DFT results

* KCo2Se2 (I4/mmm): r2SCAN (remark: doubtful: it relaxed to a cell whose proportions differ from the given one's by over 8%) bulk modulus K 42 GPa
* V2MnBr6 (C2/m): HSE06 (remark: not the ground state; doubtful) harmonic average of the effective mass of holes over crystal directions 9.077 mₑ
* HgCs₂Br(0 0 1) slab (Cmcm, #63), 5.2 Å film: r2SCAN avg. NN distance rNN 3.387 angstrom, slab thickness d between the centres of the outermost atoms 3.285 angstrom, shortest interatomic distance d_min 2.925 angstrom
* GaRhLa(112̄0) slab (P6₃/mmc, #194), 8.7 Å film: PBEsol (remark: doubtful: the cells may differ in a second way, such as a distortion that only some of them made, so their differences needn't come from the stated change) specific surface energy 1.24 J/m^2
* Cs2LiIrBr6 (P-3m1), Te substituting for Br, 1 in 18: PBEsol substitution energy 2.19 eV
* Al₃GaP₂As₂ (Cmm2, #35), P_As⁰, 32-atom cell, from the pure elements: HSE06 (remark: doubtful: it includes the strain energy of another functional's geometry) defect formation energy -0.20 eV
* Ru₆YP₄ (P6̄m2, #187), P_Ru⁰ (11-fold site), 33-atom cell: r2SCAN mean outward relaxation of the nearest neighbours around the defect -0.050 angstrom, maximum atomic displacement in the host lattice 0.387 angstrom
* MoWSSe₃ (Pmc2₁, #26), 2D form, 3 layers: MACE-MPA-0+D3(BJ) (machine-learned potential) cleavage energy 0.52 J/m^2
* wurtz-stannite Cu₂MgSiSe₄, In_Si, 1 in 4: HSE06 substitution energy 0.71 eV
* SnZn₂AuSr (I4mm, #107): LDA (remark: doubtful: it includes the strain energy of another functional's geometry) formation enthalpy -0.46 eV atom⁻¹
* MnBi2Se4 (I41/amd), neutral Se vacancy, 28-atom cell: PBEsol+DMFT maximum PM-phase persistent d-shell moment 4.765 Bohr magnetons, largest instantaneous d-shell moment m_inst 4.791 Bohr magnetons
* Mo₃Hf₂Si (P6₃/mmc, #194), Zr_Hf, 25% Zr: r2SCAN near-Fermi-level density of states (DOS, window half-width ≈ 0.4 eV) 0.682 states/eV per atom